coloradoite (mercuric telluride) | MACE-MPA-0 (machine-learned potential) | formation energy: -0.19 eV per atom [lab value: formation enthalpy -32.2 kJ/mol (cubic, 298 K)]